Ba3Mn2Ni4P6 [I4/mmm], transition: Néel by PBE linear response → Curie-Weiss temperature by linear response -2225 K
calcium rhodium oxide (Ca3RhO6) [R-3c], transition: Néel by r2SCAN linear response → Curie-Weiss temperature by linear response -79 K, magnon bandwidth by linear response 20 meV, magnon speed by linear response 8.8 km/s
MnSI [Pmmn], transition: Curie by PBE linear response → Curie-Weiss temperature by linear response 182 K
CaCr3O4 [Pm-3n], transition: Néel by r2SCAN linear response → Curie-Weiss temperature by linear response -692 K, magnon bandwidth by linear response 140 meV, magnon speed by linear response 37.3 km/s
MnTcO3 [P-1] by r2SCAN linear response → Curie-Weiss temperature by linear response -660 K
Fe2BaOS2 [Pmmn], transition: Néel by r2SCAN linear response → Curie-Weiss temperature by linear response -895 K, magnon bandwidth by linear response 126 meV, magnon speed by linear response 45.6 km/s
manganese nickel silicide (MnNiSi) [Pnma], transition: Curie by r2SCAN linear response → Curie-Weiss temperature by linear response 1168 K, magnon bandwidth by linear response 297 meV
strontium manganese silicide (SrMnSi) [P4/nmm], transition: Néel by PBE linear response → Curie-Weiss temperature by linear response -1170 K, magnon bandwidth by linear response 97 meV, magnon speed by linear response 21.4 km/s
calcium manganese arsenide (CaMnAs2) [P21/m], transition: Néel by PBE linear response → Curie-Weiss temperature by linear response -3234 K
OsLiBrF5 [P4/n], transition: Néel by r2SCAN linear response → Curie-Weiss temperature by linear response -92 K, magnon bandwidth by linear response 14 meV, magnon speed by linear response 5.4 km/s
cesium sodium iron fluoride (Cs2NaFeF6) [Fm-3m], transition: Néel by r2SCAN linear response → Curie-Weiss temperature by linear response -4 K
Zr-V-Fe compound Zr2V3Fe [R-3m], transition: Curie by r2SCAN linear response → Curie-Weiss temperature by linear response -1039 K
cesium cobalt iron oxide (CsCoFeO4) [I-4], transition: Curie by r2SCAN linear response → Curie-Weiss temperature by linear response -2233 K, magnon bandwidth by linear response 306 meV
scandium titanium chloride (ScTi5Cl12) [P1], transition: Curie by r2SCAN linear response → Curie-Weiss temperature by linear response -231 K
Co3H [P6322], transition: Curie by PBE linear response → Curie-Weiss temperature by linear response 1959 K, magnon bandwidth by linear response 1061 meV
NaCuNiF6 [R3], transition: Curie by PBE+U linear response → Curie-Weiss temperature by linear response -763 K, magnon bandwidth by linear response 242 meV
VO (vanadium(II) oxide) [C2/m], transition: Néel by r2SCAN linear response → Curie-Weiss temperature by linear response -1749 K, magnon bandwidth by linear response 370 meV, magnon speed by linear response 106.8 km/s
lithium manganese arsenide (LiMnAs) [P42/mmc] by r2SCAN linear response → Curie-Weiss temperature by linear response -1316 K
MoBe2Si2N5 [P3m1], transition: Curie by r2SCAN linear response → Curie-Weiss temperature by linear response 540 K, magnon bandwidth by linear response 483 meV
V3O6H [Cm], transition: Curie by PBE linear response → Curie-Weiss temperature by linear response 1002 K, magnon bandwidth by linear response 668 meV, spin-wave stiffness by linear response 434 meV Å²
Co-Ni-Pt compound Co4NiPt [P-6], transition: Curie by PBE linear response → Curie-Weiss temperature by linear response 1856 K, magnon bandwidth by linear response 662 meV
zinc iridium fluoride (ZnIrF7) [Imma], transition: Néel by r2SCAN linear response → Curie-Weiss temperature by linear response -7 K
strontium iron nickel arsenide (SrFeNiAs2) [I-4m2], transition: Néel by PBE linear response → Curie-Weiss temperature by linear response -140 K
RbAgPd2F6 [Pmn21], transition: Néel by r2SCAN linear response → Curie-Weiss temperature by linear response -789 K, magnon bandwidth by linear response 269 meV, magnon speed by linear response 100.6 km/s
NiCo2FeSe4 [I-4], transition: Curie by PBE linear response → Curie-Weiss temperature by linear response -605 K, magnon bandwidth by linear response 152 meV, spin-wave stiffness by linear response 3730 meV Å²
Ti2MnFeCo4 [R-3m], transition: Curie by PBE linear response → Curie-Weiss temperature by linear response 1001 K, magnon bandwidth by linear response 873 meV, spin-wave stiffness by linear response 546 meV Å²
Fe3O4 (triiron tetraoxide) [Imma], transition: Curie by PBE+U linear response → Curie-Weiss temperature by linear response -897 K, magnon bandwidth by linear response 139 meV, spin-wave stiffness by linear response 579 meV Å²
cesium rubidium iron telluride (CsRbFe2Te4) [P2/c] by r2SCAN linear response → Curie-Weiss temperature by linear response -1589 K
MnLaSiN3 [Cm], transition: Néel by r2SCAN linear response → Curie-Weiss temperature by linear response -1136 K, magnon bandwidth by linear response 128 meV, magnon speed by linear response 47.0 km/s
aluminum vanadium molybdenum oxide (Al2V3Mo7O18) [P1], transition: Curie by r2SCAN+U linear response → Curie-Weiss temperature by linear response -1054 K, magnon bandwidth by linear response 280 meV
thallium palladium chloride (TlPdCl3) [Cmcm], transition: Néel by r2SCAN linear response → Curie-Weiss temperature by linear response -256 K, magnon bandwidth by linear response 187 meV, magnon speed by linear response 94.1 km/s
Ti-Mn-Ir compound TiMnIr2 [Fm-3m], transition: Curie by r2SCAN linear response → Curie-Weiss temperature by linear response 419 K, magnon bandwidth by linear response 57 meV, spin-wave stiffness by linear response 142 meV Å²